First-principles data

Formula & Space group & Method & Result \\
\hline
hexagonal BaIn$_{2}$P$_{2}$ & P6$_{3}$/mmc & r²SCAN & net magnetic moment μ 0.00 μB per atom \\
monoclinic RbCo$_{3}$O$_{6}$ & C2/m & r²SCAN & net magnetic moment μ 0.00 μB per atom \\
tetragonal MgGa$_{2}$SiN$_{4}$ & I$\bar{4}$2m & r2SCAN+rVV10 & equilibrium crystal shape (ECS) elongation 1; equilibrium crystal shape (ECS) flatness 1.008; area fraction of the dominant facet family in the Wulff shape 61 %; weighted surface energy of the Wulff shape 2.40 J/m^2; E$_{f}$ of a 5 nm nanoparticle -0.824 eV per atom; Wadell sphericity of the Wulff polyhedron 0.91 \\
orthorhombic YNiAl$_{2}$ & Cmcm & r²SCAN & E$_{form}$ -0.68 eV per atom \\